Calculated properties

When N on O's site next to N on O's site in monoclinic ZrO2 (P21/c) (in its lowest form at each charge) is calculated with HSE06 hybrid DFT (remark: the supercell may bias an open shell's anisotropy; not checked against measurements), the change in charged-state formation energy at EF = VBM, q = +3, hydrostatic ΔV/V = -1.5% is 76 meV, the change in charged-state formation energy at EF = VBM, q = +3, hydrostatic ΔV/V = +1.5% is -133 meV, the change in defect formation energy at -2% biaxial strain in the (001) plane for charge state +3, with the Fermi level at the VBM is -127 meV, the change in defect formation energy at +2% biaxial strain in the (001) plane for charge state +3, with the Fermi level at the VBM is -86 meV, the formation energy relative to the unstrained crystal at -1% strain under [100] uniaxial stress, charge +3, Fermi energy at the valence band edge is -36 meV and the formation energy relative to the unstrained crystal at +1% strain under [100] uniaxial stress, charge +3, Fermi energy at the valence band edge is 20 meV.
We ran HSE06 hybrid DFT on Sn on Hf's site next to Ta on Hf's site in monoclinic HfO2 (P21/c) (in its lowest form at each charge) (remark: not checked against measurements) and found that its change in charged-state formation energy at EF = VBM, q = +1, hydrostatic ΔV/V = -1.5% is -65 meV, its change in charged-state formation energy at EF = VBM, q = +1, hydrostatic ΔV/V = +1.5% is 45 meV, its change in defect formation energy at -2% biaxial strain in the (001) plane for charge state +1, with the Fermi level at the VBM is -353 meV, its change in defect formation energy at +2% biaxial strain in the (001) plane for charge state +1, with the Fermi level at the VBM is 236 meV, its formation energy relative to the unstrained crystal at -1% strain under [100] uniaxial stress, charge +1, Fermi energy at the valence band edge is -60 meV and its formation energy relative to the unstrained crystal at +1% strain under [100] uniaxial stress, charge +1, Fermi energy at the valence band edge is 60 meV.
When a defect pair of an interstitial vanadium atom and a gold substitutional in diamond cubic Si (Fd-3m) (lowest-energy configuration for each charge state) is calculated with HSE06 hybrid DFT (remark: the spin is unsure), the change in charged-state formation energy at EF = VBM, q = +1, hydrostatic ΔV/V = -1.5% is 99 meV, the change in charged-state formation energy at EF = VBM, q = +1, hydrostatic ΔV/V = +1.5% is -96 meV, the E_f(ε) − E_f(0) for charge state q = +1 with EF at the VBM, biaxial strain ε = -2% in the (001) plane, most favorable orientation is 38 meV, the E_f(ε) − E_f(0) for charge state q = +1 with EF at the VBM, biaxial strain ε = +2% in the (001) plane, most favorable orientation is -91 meV, the formation enthalpy change of the defect in charge state +1 with uniaxial loading along [110] to -1% strain, preferred orientation, Fermi energy at the valence-band edge is 63 meV and the formation enthalpy change of the defect in charge state +1 with uniaxial loading along [110] to +1% strain, preferred orientation, Fermi energy at the valence-band edge is -25 meV.
We ran HSE06 hybrid DFT on Sn on In's site next to Zn on Ga's site in CuAu-I ordered InGaAs2 (P-4m2) (an ordered alloy, in its lowest form at each charge) (remark: not checked against measurements) and found that its ΔE^f (q = 0, hydrostatic, ΔV/V0 = -1.5%) is 2 meV, its ΔE^f (q = 0, hydrostatic, ΔV/V0 = +1.5%) is -3 meV, its change in defect formation energy at -2% biaxial strain in the (001) plane for charge state 0 is 31 meV, its change in defect formation energy at +2% biaxial strain in the (001) plane for charge state 0 is -33 meV, its ΔE_form(-1% strain, uniaxial stress ∥ [100], tetragonal cell, q = 0) is 8 meV and its ΔE_form(+1% strain, uniaxial stress ∥ [100], tetragonal cell, q = 0) is -8 meV.